Calculated properties

compound	space group	method	net spin moment [μB per atom]
tetragonal Zr2Al6H	P4/mmm, no. 123	r2SCAN meta-GGA	0.0
rhombohedral KBaSc(BO3)2	R3m, no. 160	GGA-PBEsol	0.0